Computed values

Within r2SCAN+rVV10, LiCaI3 in R-3 is found to have a density of 4.04 g/cm3, an energy relative to the most stable decomposition products of 23 meV atom⁻¹ and a cohesive energy of 3.26 eV atom⁻¹.
CaSeO3 in P21, #4 was studied in r²SCAN, where its shear modulus equals 15 GPa and its Young modulus equals 37 GPa.